First-principles data

Crystal & Symmetry & Case & Theory & Remark & ω_max(Γ) [cm^-1] \\
\hline
Ca8Cd3Ag & P422 & on the lattice of Ca8Zn3Ag & r²SCAN & without LO-TO splitting & 181 \\